Task: estimate the MACE-MPA-0+D3(BJ) (machine-learned potential) result for rhombohedral CdZn₂Ga₂O₆ (R3m, #160).
Answer: volume 12.0 Å³/atom